Computed values

Calculations on an O atom (bonded to 1 In and 2 Zn; 2.84 Å from the defect) at an O vacancy holding one H (charge +1; as H on metal; the missing O was bonded to 1 Ga and 2 Zn; nearest metals Ga at 1.8 Å, Zn at 2.1 Å, Zn at 2.8 Å, In at 3.1 Å and Ga at 3.7 Å) in low-density amorphous InGaZnO4 (4.75 g/cm³) with HSE06 on r2SCAN geometries (remark: such values missed their lab check; a learned potential made the glass) yield a quadrupole coupling C_Q of ¹⁷O of 5.40 MHz.